Calculated properties

Fe2Co2PdNi3 [No. 25] was studied in MACE-MPA-0 (machine-learned potential), where its lowest optical phonon at the zone centre (negative if imaginary) equals 129.6 cm⁻¹. ScGe2TaO8 [No. 82] was studied in MACE-MPA-0 (machine-learned potential), where its lowest optical phonon at the zone centre (negative if imaginary) equals 131.1 cm⁻¹. perovskite yttrium scandate was studied in MS2, where its hole mass (harmonic mean over directions) equals 0.993 m_e. PdPtBiI [No. 156] was studied in LAK (remark: doubtful), where its mean Fermi velocity equals 5.112 10⁵ m/s.